DFT results

## rhombohedral Ga$_{3}$SiO$_{6}$ (R$\bar{3}$)
r²SCAN results
remark: only rough, in a semimetal
intermediate principal plasma energy normalized to the largest: 0.90

## Li5Sn2Bi (P4/mmm)
r2SCAN+rVV10 results
intermediate principal plasma energy normalized to the largest: 1
solar-weighted absorptance of a planar surface: 36 %
visible light transmittance of a film 10 nm thick: 35 %
plasmonic quality factor −ε$_{1}$/ε$_{2}$ at 1550 nm: 1.48
R(1550 nm): 79 %
absolute reflectance anisotropy between polarizations at 1550 nm: 23 points

## tetragonal K$_{2}$In$_{2}$BiAs (P4/nmm)
r2SCAN+rVV10 results
intermediate principal plasma energy normalized to the largest: 1
solar-weighted absorptance of a planar surface: 57 %
visible light transmittance of a film 10 nm thick: 39 %
plasmonic quality factor −ε$_{1}$/ε$_{2}$ at 1550 nm: 2.57
R(1550 nm): 66 %
absolute reflectance anisotropy between polarizations at 1550 nm: 68 points

## tetragonal UNi$_{2}$Si$_{2}$ (I4/mmm)
r²SCAN results
intermediate principal plasma energy normalized to the largest: 1
solar-weighted absorptance of a planar surface: 46 %
visible light transmittance of a film 10 nm thick: 32 %
plasmonic quality factor −ε$_{1}$/ε$_{2}$ at 633 nm: 0.09
R(633 nm): 52 %
absolute reflectance anisotropy between polarizations at 633 nm: 4 points